Calculated properties

We ran DFT-PBEsol on Ba$_{2}$AlNbO$_{6}$ (barium aluminum niobate) (#225) (+3% strain along [111], no Poisson relaxation) and found that its theoretical smallest valence-to-conduction band gap at the same k-point is 2.970 eV.
We ran DFT-r2SCAN on YCo$_{3}$NiSn (#10) and found that its magnetization M is 0.91 Bohr magnetons per atom.
When CsAuSe$_{2}$O$_{8}$ (#2) is calculated with r2SCAN+D3(BJ)-ATM (remark: doubtful), the electron effective mass m* is 3.76 m_0.
We ran LDA (VWN) on PdAg$_{3}$ (#139) and found that its electronic density of states near the Fermi level (within about 0.2 eV) is 0.290 states/eV per atom.